hexagonal ZrSeTe [P$\bar{6}$m2], Sb replacing Se (Sb$_\text{Se}$), on 1 of 8 sublattice sites / PBE+D3(BJ) / a-axis length 3.815 angstrom / length of lattice vector c 12.97 angstrom / average bond length at the dopant site (3 nearest neighbors) 2.889 angstrom / ΔV$_{atom}$/V$_{atom}$ 2.441 %
monoclinic Ca$_2$GeO$_4$ [P2$_1$/c] / DFT-PBEsol / a-axis length 5.835 angstrom / b-axis lattice constant 8.270 angstrom / length of lattice vector c 9.213 angstrom
monoclinic ordered Ge$_{1.5}$Si$_{1.5}$N$_4$ [C2], Al replacing Si (Al$_\text{Si}$) (site 1 of 2), on 1 of 6 sublattice sites / DFT-PBEsol / a-axis length 9.400 angstrom / b-axis lattice constant 6.702 angstrom / length of lattice vector c 6.588 angstrom / average bond length at the dopant site (4 nearest neighbors) 1.877 angstrom / ΔV$_{atom}$/V$_{atom}$ 1.514 %
hexagonal Li$_2$AgP [P6$_3$/mmc], Mn replacing Ag (Mn$_\text{Ag}$), on 1 of 6 sublattice sites / DFT-PBEsol / a-axis length 4.248 angstrom / length of lattice vector c 7.615 angstrom / average bond length at the dopant site (9 nearest neighbors) 2.654 angstrom / ΔV$_{atom}$/V$_{atom}$ -1.424 %
trigonal ZrCo$_6$Ge$_6$ [P$\bar{3}$1m], Si replacing Ge (Si$_\text{Ge}$) (site 3 of 3), on 1 of 18 sublattice sites / DFT-PBE / a-axis length 5.059 angstrom / length of lattice vector c 7.753 angstrom / average bond length at the dopant site (6 nearest neighbors) 2.375 angstrom / ΔV$_{atom}$/V$_{atom}$ -0.491 %
cubic ordered AlAs$_{0.5}$Sb$_{0.5}$ [F$\bar{4}$3m], Si replacing As (Si$_\text{As}$), 12.5% Si-doped / DFT-PBEsol / a-axis length 11.85 angstrom / average bond length at the dopant site (4 nearest neighbors) 2.459 angstrom / ΔV$_{atom}$/V$_{atom}$ -0.181 %
In2AlGaP2As2 [Fmm2], Fe substituting for Al, 1 in 4 / DFT (r2SCAN) / a-axis length 8.134 angstrom / b-axis lattice constant 8.188 angstrom / length of lattice vector c 11.59 angstrom / average bond length at the dopant site (4 nearest neighbors) 2.403 angstrom / ΔV$_{atom}$/V$_{atom}$ -0.196 %
4H-Ag, substitutional In atom (In$_\text{Ag}$) (site 1 of 2), on 1 of 36 sublattice sites / DFT (LDA) / a-axis length 2.836 angstrom / length of lattice vector c 9.292 angstrom / average bond length at the dopant site (12 nearest neighbors) 2.859 angstrom / ΔV$_{atom}$/V$_{atom}$ 0.661 %
cubic Au$_2$S [Pn$\bar{3}$m], P replacing S (P$_\text{S}$), on 1 of 8 sublattice sites / DFT-PBE / a-axis length 5.332 angstrom / average bond length at the dopant site (4 nearest neighbors) 2.285 angstrom / ΔV$_{atom}$/V$_{atom}$ 0.407 %
monoclinic Ga$_3$Al$_2$As$_4$Sb [Cm] / DFT-PBE / a-axis length 7.144 angstrom / b-axis lattice constant 4.127 angstrom / length of lattice vector c 17.06 angstrom
rhombohedral ordered WS$_{1.5}$Te$_{0.5}$ [R3m], Ga replacing W (Ga$_\text{W}$) (next to 3 S and 3 Te), on 1 of 8 sublattice sites / PBE+D3(BJ) / a-axis length 3.238 angstrom / length of lattice vector c 37.89 angstrom / average bond length at the dopant site (6 nearest neighbors) 2.583 angstrom / ΔV$_{atom}$/V$_{atom}$ 1.994 %
orthorhombic InGa$_2$P$_2$As [Imm2] / DFT-PBE / a-axis length 4.036 angstrom / b-axis lattice constant 12.18 angstrom / length of lattice vector c 5.739 angstrom / ρ 4.606 g/cm^3 / average nearest-neighbor distance 2.435 angstrom / minimum distance between any two atoms 2.388 angstrom
trigonal SnSSe [P$\bar{3}$m1], biaxially strained by -0.8% in the ordered crystal's own (0001) plane / PBE+D3(BJ) / a-axis length 3.725 angstrom / length of lattice vector c 11.90 angstrom; vs experiment: unstrained SnSSe (CdI2 type (C6), P-3m1): a = 3.716 Å
La2SbF2Cl [P4mm] / DFT-PBE / a-axis length 4.365 angstrom / length of lattice vector c 7.120 angstrom
orthorhombic TiTaAl$_4$ [Amm2], Zr replacing Ti (Zr$_\text{Ti}$), 16.7% Zr-doped / DFT (r2SCAN) / a-axis length 3.992 angstrom / b-axis lattice constant 3.920 angstrom / length of lattice vector c 12.24 angstrom / average bond length at the dopant site (12 nearest neighbors) 2.871 angstrom / ΔV$_{atom}$/V$_{atom}$ 1.208 %
orthorhombic Ga$_4$P$_3$N [Amm2] / DFT (LDA) / a-axis length 3.647 angstrom / b-axis lattice constant 7.325 angstrom / length of lattice vector c 10.31 angstrom
tetragonal Ca$_2$H$_2$ClBr [P4mm] / PBE+D3(BJ) / a-axis length 3.800 angstrom / length of lattice vector c 7.273 angstrom
monoclinic MnPt$_2$Ni$_9$ [P2/m] / DFT-PBEsol / a-axis length 5.054 angstrom / b-axis lattice constant 3.567 angstrom / length of lattice vector c 7.993 angstrom
xenotime-type ScPO$_4$ / DFT (r2SCAN) / a-axis length 6.592 angstrom / length of lattice vector c 5.803 angstrom / ρ 3.686 g/cm^3 / average nearest-neighbor distance 1.639 angstrom / mean P–neighbor distance (4 nearest neighbors) 1.535 angstrom; vs experiment: a = 6.574, c = 5.791 Å (zircon), density 3.71 g/cm³ (pretulite, calculated from X-ray cell)
hexagonal BiTeCl [P6$_3$mc] / PBE+D3(BJ) / a-axis length 4.246 angstrom / length of lattice vector c 12.44 angstrom; vs experiment: a = 4.241 Å
Sn2GePb [C2] / DFT-PBE / a-axis length 6.504 angstrom / b-axis lattice constant 6.491 angstrom / length of lattice vector c 6.634 angstrom / ρ 6.133 g/cm^3 / average nearest-neighbor distance 2.791 angstrom / mean Pb–neighbor distance (4 nearest neighbors) 2.926 angstrom
zinc-blende GaP [F$\bar{4}$3m], Sb replacing P (Sb$_\text{P}$), on 1 of 27 sublattice sites / DFT (r2SCAN) / a-axis length 5.477 angstrom / average bond length at the dopant site (4 nearest neighbors) 2.544 angstrom / ΔV$_{atom}$/V$_{atom}$ 1.387 %
monoclinic CaCd$_5$O$_6$ [C2/m] / DFT-PBE / a-axis length 17.54 angstrom / b-axis lattice constant 3.401 angstrom / length of lattice vector c 5.857 angstrom
Sn2SSe3 [P3m1], Sb substituting for Sn (next to 6 Se), 1 in 8 / PBE+D3(BJ) / a-axis length 3.804 angstrom / length of lattice vector c 11.88 angstrom / average bond length at the dopant site (6 nearest neighbors) 2.760 angstrom / ΔV$_{atom}$/V$_{atom}$ 0.059 %